compound & space group & case & method & remark & substitution energy [eV] \\
\hline
Cu$_2$GeTe$_3$ & #8 & Pd$_\text{Cu}$, on 1 of 10 sublattice sites & SevenNet-0 (machine-learned potential) & - & -0.41 \\
Hf$_3$Te$_2$ & #139 & Mo$_\text{Hf}$ (13-fold site), on 1 of 15 sublattice sites & MS-B86bl & doubtful: it includes the strain energy of another functional's geometry & 1.23 \\
B-type Y$_2$O$_3$ & - & Cd$_\text{Y}$ (site 1 of 3), on 1 of 18 sublattice sites & LDA & doubtful: it includes the strain energy of another functional's geometry & 8.39 \\
L12 TiPt$_3$ & - & Ag$_\text{Ti}$, on 1 of 8 sublattice sites & PBEsol & doubtful & 2.36 \\
Au$_3$In$_4$Bi$_3$ & #156 & Cu$_\text{Au}$ (next to 3 Au and 4 In), on 1 of 9 sublattice sites & r2SCAN & - & 0.42 \\
Ti2C & I41/amd & Gd substituting for Ti, 1 in 16 & HSE06 & doubtful: it includes the strain energy of another functional's geometry & 2.24 \\
TiCu2Al & Fm-3m & Sb substituting for Cu, 1 in 16 & LDA & doubtful: it includes the strain energy of another functional's geometry & 2.33 \\
Nb2Cr3Fe & R-3m & W substituting for Nb, 1 in 8 & r2SCAN & - & 0.33 \\
Sn3Te2S2 & P-1 & Bi substituting for Te, 1 in 10 & HSE06 & doubtful: it includes the strain energy of another functional's geometry & 0.67 \\
Ge7S2Se2Te3 & Cm & Sb substituting for Ge (site 6 of 7), 1 in 28 & PBEsol & - & 0.80 \\
Ta2Ru3Co3 & P-4m2 & Ir substituting for Co (next to 4 Co, 4 Ru and 4 Ta), 1 in 12 & r2SCAN & - & -0.96 \\
SrPb$_3$S$_4$ & #65 & P$_\text{S}$ (next to 5 Pb and 1 Sr), on 1 of 16 sublattice sites & HSE06 & doubtful: it includes the strain energy of another functional's geometry & 2.39 \\
MgC$_2$ & #136 & Ge$_\text{Mg}$, on 1 of 16 sublattice sites & BLYP & doubtful: it includes the strain energy of another functional's geometry & 4.13 \\
Cs3PtH5 & P4/mbm & Li substituting for Pt, 1 in 4 & HSE06 & doubtful: it includes the strain energy of another functional's geometry & 3.91 \\
NbSnS$_2$Se$_2$ & #164 & Sb$_\text{Sn}$, on 1 of 4 sublattice sites & rVV10 & - & 0.96 \\
Li$_7$TaO$_6$ & #146 & Mn$_\text{Li}$ (site 1 of 3), on 1 of 14 sublattice sites & r2SCAN & - & 3.39 \\
CaRhIn4 & Pmma & Zn substituting for In (next to 2 Ca, 8 In and 2 Rh), 1 in 16 & PBEsol & - & 0.22 \\
Co$_4$PtNiAl$_2$ & #12 & Ge$_\text{Al}$, on 1 of 8 sublattice sites & MACE-MPA-0 (machine-learned potential) & - & 0.81 \\
CoSnF$_6$ & #148 & Fe$_\text{Co}$, on 1 of 4 sublattice sites & PBEsol & - & -0.68 \\
Nb6CN5 & P-6m2 & O substituting for N (site 2 of 3), 1 in 20 & HSE06 & - & -1.49 \\
Na2LiTlCl6 & R3 & Ag substituting for Na (site 1 of 2), 1 in 6 & PBEsol & - & 2.86 \\
TlSe-type In$_{0.5}$Ga$_{0.5}$Te & - & Ni$_\text{In}$, on 1 of 8 sublattice sites & PBEsol & doubtful: the cell's symmetry or starting geometry may have kept it from a lower structure & 2.74 \\
β-TeO$_3$ & - & Y$_\text{Te}$, on 1 of 8 sublattice sites & HSE06 & doubtful: it includes the strain energy of another functional's geometry & 0.53 \\
Zr$_2$Pd$_4$ZnAl & #164 & Co$_\text{Pd}$ (next to 4 Pd, 3 Zn and 4 Zr), on 1 of 16 sublattice sites & PBEsol & - & 0.93 \\